Calculated properties

Crystal; Space group; Case; Theory; Result
InScO3 (1 0 0); C2/m, no. 12; 5.7 Å thin film; LDA; CBM depth below vacuum 4.62 eV
SrCaFe4As4; Cmmm, no. 65; -; PBE; N(E) within ~0.4 eV of EF 0.752 states/eV per atom